First-principles data

| Compound | Symmetry | Case | Method | Remark | Result | measured |
|---|---|---|---|---|---|---|
| Ba1 Ca2 Mg1 | P4/mmm, #123 | Zn_Mg center, 1 in 8 | PET-MAD-S 1.6 (machine-learned potential) | - | energy of substitution -0.1 eV | - |
| Ir1 P1 Te1 | Pmn21, #31 | (010)-oriented surface, 4.9 Å film | PBEsol | - | surface energy 1.4 J/m2 | - |
| Li4Pt3Si | R32 | As substituting for Si, 1 in 4 | SevenNet-l3i5 (machine-learned potential) | - | energy of substitution 1.0 eV | - |
| orthorhombic ZnGeN2 | - | Si_N center (site 1 of 2), 1 in 16 | revM06 | - | calculated largest energy gap near the Fermi level 2.662 eV; calculated HOMO-LUMO gap 2.662 eV; total spin moment ms of the cell 1 Bohr magnetons; maximum spin magnetic moment on a single atom 0.243 Bohr magnetons | undoped ZnGeN2 (Pna21): band gap = 3.4 eV (direct) |
| Mo3 Se5 Te3 W1 | Pm, #6 | neutral Se_Te center (site 3 of 3), 24-atom cell, from the pure elements | r2SCAN+rVV10 | - | energy of formation -0.7 eV | - |
| Al2 Ba1 Pd1 Pt1 | Cmme, #67 | - | PBEsol | doubtful: it relaxed to a cell whose proportions differ from the given one's by over 8% | volume 21 Å3/atom | - |
| Ac1 Bi1 Na2 Se4 | P2/m, #10 | Hf_Ac center, 1 in 4 | PET-MAD-S 1.6 (machine-learned potential) | - | energy of substitution 1.7 eV | - |
| Co3 Nb1 Ti2 | Imma, #74 | neutral Co_Ti center (12-fold site), 24-atom cell | r2SCAN+rVV10 | - | density of states within about 0.4 eV of the Fermi energy 0.683 states/eV per atom; spin polarisation near the Fermi level 9.84 %; total spin moment ms of the cell 11.05 Bohr magnetons; maximum spin magnetic moment on a single atom 1.665 Bohr magnetons | - |
| Cu2 Ru1 Y8 | C2/m, #12 | (110)-oriented surface, 9.6 Å film | HSE06 | - | calculated band gap Eg 0.0 eV | - |
| ordered In0.2Al0.8N | I4/m, #87 | - | MS0 | - | volume 9 Å3/atom | - |
| LaPd4ZnAl2 | R-3m | Cd substituting for Zn, 1 in 4 | r2SCAN | - | density of states within about 0.4 eV of the Fermi energy 0.438 states/eV per atom | - |
| Zr2Nb3Fe | R-3m | - | HSE06 | - | bulk modulus K 161 GPa | - |
| Al6 As2 N1 P3 | Pm, #6 | - | PBEsol | - | E_form -0.5 eV per atom | - |
| C2 Te1 Y4 | R-3m, #166 | (11-20)-oriented surface, 7.4 Å film | r2SCAN | - | surface energy 1.0 J/m2 | - |
| YSc6GaN8 | Pmm2 | P substituting for N (site 4 of 8), 1 in 16 | HSE06 | - | energy of substitution 3.5 eV | - |
| Cl5 Rb2 S1 Ta1 | I4mm, #107 | neutral V_Ta center, 36-atom cell | r2SCAN | - | mean radial displacement of the defect's first coordination shell (positive outward) -0.420 Å; largest atomic shift in the host crystal 2.223 Å | - |
| Ga1 Pd3 Sn2 Sr3 | Amm2, #38 | - | HSE06 | - | calculated band gap Eg 0.0 eV | - |
| Co1 O6 Sr2 Tc1 | I4/m, #87 | (100)-oriented surface, 10.9 Å film | MACE-MPA-0 (machine-learned potential) | not the ground state | surface energy 0.8 J/m2 | - |
| Ni5 U1 | F-43m, #216 | - | rVV10 | - | calculated band gap Eg 0.0 eV | - |
| Cd2 Se3 Te1 Zn2 | Pm, #6 | neutral Te_Zn center (site 2 of 4), 32-atom cell, from the pure elements | r2SCAN+D4 | doubtful: it includes the strain energy of another functional's geometry | energy of formation 3.2 eV | - |
| Pd6ZnIn5 | C2/m | (010) surface, 13.7 Å film | BEEF-vdW | doubtful: it includes the strain energy of another functional's geometry | surface energy 0.7 J/m2 | - |
| Ba3 In4 Sr2 | P-3m1, #164 | (10-11)-oriented surface, 4.6 Å film | HSE06 | - | electron work function 2.7 eV | - |
| N6 Nb1 Ta4 V1 | P-6, #174 | neutral antisite vanadium on the Ta sublattice (site 1 of 3), 36-atom cell | optB86b-vdW | - | density of states within about 0.4 eV of the Fermi energy 0.207 states/eV per atom | - |
| As1 C2 Sb1 Ta4 | P-6m2, #187 | Ge_As center, 1 in 4 | optB88-vdW | - | density of states within about 0.4 eV of the Fermi energy 0.372 states/eV per atom | - |
| Br3 Fe1 Tl1 | Pnma, #62 | (010)-oriented surface, 5.7 Å film | PBEsol | - | maximum spin magnetic moment on a single atom 3.471 Bohr magnetons | - |
| La4 Se5 Sr1 | I4/mmm, #139 | (110)-oriented surface, 12.1 Å film | r2SCAN+rVV10+SOC | doubtful: it includes the strain energy of another functional's geometry | surface energy 0.7 J/m2 | - |
| C5 Zr6 | C2/m, #12 | - | r2SCAN+SOC | - | density of states within about 0.4 eV of the Fermi energy 0.255 states/eV per atom | - |
| Li1 Rb1 Se2 Zn1 | I-4m2, #119 | neutral Zn_Li center, 25-atom cell | PBEsol+D3(BJ) | - | calculated largest energy gap near the Fermi level 1.935 eV; calculated HOMO-LUMO gap 0.000 eV | - |
| tetragonal BaMoO4 | - | Ga_Mo center, 12.5% Ga | r2SCAN+rVV10 | - | total spin moment ms of the cell 3 Bohr magnetons; maximum spin magnetic moment on a single atom 0.640 Bohr magnetons | - |
| Fe4 Rh1 Ti5 | P4/mmm, #123 | (110)-oriented surface, 8.3 Å film | r2SCAN | doubtful | magnetization M 0.3 μ_B/atom | - |
| Mg3 Pt2 Sn2 | P63/mmc, #194 | - | PBEsol | - | density of states within about 0.4 eV of the Fermi energy 0.314 states/eV per atom | - |
| Fe4 Pd5 | I4/mmm, #139 | - | MEAM (force field) | doubtful: the cell is unstable against strain in DFT | polycrystalline shear modulus in the Voigt-Reuss-Hill approximation 45.06 GPa; Young's modulus (Voigt–Reuss–Hill average) 124.2 GPa; elastic constant C11 228.4 GPa; elastic constant C12 121.4 GPa; elastic constant C13 156.6 GPa; elastic constant C33 203.6 GPa | - |